Simulation summary

We ran r2SCAN+rVV10 on platinous bromide (P2_1/c) and found that its nearest-neighbour Pt–Br distance is 2.44 Å.

We ran r2SCAN+rVV10 on Na2NpSnSe4 (P2/m) and found that its nearest-neighbour Np–Se distance is 2.79 Å, its nearest-neighbour Sn–Se distance is 2.95 Å and its nearest-neighbour Na–Se distance is 2.98 Å.

When chromium(III) oxide chloride (Pmmn) is calculated with r2SCAN+U+rVV10, the nearest-neighbour Cr–O distance is 1.98 Å and the nearest-neighbour Cr–Cl distance is 2.33 Å.

When BaCuSn2S4 (Cmcm) is calculated with r²SCAN, the nearest-neighbour Cu–S distance is 2.32 Å, the nearest-neighbour Sn–S distance is 2.72 Å and the nearest-neighbour Ba–S distance is 3.19 Å.

We ran r²SCAN on BaHfS3 (R-3c) and found that its nearest-neighbour Hf–S distance is 2.52 Å and its nearest-neighbour Ba–S distance is 3.17 Å.

We ran r2SCAN+rVV10 on C7H14ClN10NdO6 (P-1) and found that its nearest-neighbour O–H distance is 0.98 Å, its nearest-neighbour N–H distance is 1.01 Å, its nearest-neighbour C–H distance is 1.09 Å, its nearest-neighbour C–O distance is 1.25 Å, its distance between nearest nitrogen atoms is 1.28 Å and its nearest-neighbour C–N distance is 1.33 Å.

When KIn3Cl6 (P2_1/c) is calculated with r2SCAN+rVV10, the nearest-neighbour In–Cl distance is 2.51 Å and the nearest-neighbour K–Cl distance is 3.05 Å.

When YInSn2Br8 (P2/m) is calculated with r2SCAN+rVV10, the nearest-neighbour Y–Br distance is 2.80 Å, the nearest-neighbour Sn–Br distance is 2.88 Å and the nearest-neighbour In–Br distance is 3.16 Å.

We ran r2SCAN+rVV10 on Cs2SnO2 (P2_12_12_1) and found that its nearest-neighbour Sn–O distance is 2.00 Å and its nearest-neighbour Cs–O distance is 2.94 Å.

We ran r2SCAN+rVV10 on Na3HoBr6 (R3) and found that its nearest-neighbour Ho–Br distance is 2.77 Å and its nearest-neighbour Na–Br distance is 2.88 Å.

We ran r²SCAN on Pd4Sb (P-1) and found that its nearest-neighbour Pd–Sb distance is 2.61 Å.

We ran r²SCAN on Ce5ZrN6 (C2/m) and found that its nearest-neighbour Zr–N distance is 2.33 Å and its nearest-neighbour Ce–N distance is 2.48 Å.

We ran r²SCAN on La2NiRu (Amm2) and found that its nearest-neighbour Ni–Ru distance is 2.59 Å, its nearest-neighbour La–Ru distance is 2.93 Å and its nearest-neighbour La–Ni distance is 2.94 Å.

We ran r²SCAN on VRuPt2 (Pmmn) and found that its nearest-neighbour V–Ru distance is 2.66 Å and its distance between nearest platinum atoms is 2.70 Å.

We ran r2SCAN+rVV10 on Cs2KAlCl6 (Fm-3m) and found that its nearest-neighbour Al–Cl distance is 2.33 Å, its nearest-neighbour K–Cl distance is 2.94 Å and its nearest-neighbour Cs–Cl distance is 3.74 Å.

We ran r²SCAN on Ni7AlAs2 (I4/mmm) and found that its nearest-neighbour Ni–As distance is 2.32 Å, its nearest-neighbour Ni–Al distance is 2.50 Å and its distance between nearest nickel atoms is 2.50 Å.